First-principles data

At the r2SCAN meta-GGA level, Ca2AsPO7 [Cm] shows an elastic constant (C11) of 161 GPa, an elastic constant (C12) of 42.5 GPa, an elastic constant (C13) of 59.0 GPa, an elastic constant (C22) of 131 GPa, an elastic constant (C23) of 80.4 GPa and an elastic constant (C33) of 127 GPa.

At the r2SCAN meta-GGA level, Ca2CuIrN2 [Pmmm] shows an elastic constant (C11) of 515 GPa, an elastic constant (C12) of 57.6 GPa, an elastic constant (C13) of 42.6 GPa, an elastic constant (C22) of 218 GPa, an elastic constant (C23) of 53.8 GPa and an elastic constant (C33) of 131 GPa.

According to r2SCAN+rVV10, C17H18Br2N2O [C2/c] has an electrons per atom (filled shells, N 2p) of 3.1, a band centre from the valence band top (filled shells, N 2p) of -4.56 eV, an electrons per atom (filled shells, Br 4p) of 5.0 and a band centre from the valence band top (filled shells, Br 4p) of -3.01 eV.

At the r2SCAN meta-GGA level, ZnInF5 [C2/c] shows a field gradient Vzz (Zn) of -6.56 ×10²¹ V/m², a field gradient's asymmetry (Zn) of 0.22, a quadrupole coupling size (Zn) of 19.4 MHz, a highest NQR line (Zn) of 5.75 MHz, a field gradient Vzz (In) of 8.27 ×10²¹ V/m² and a field gradient's asymmetry (In) of 0.47.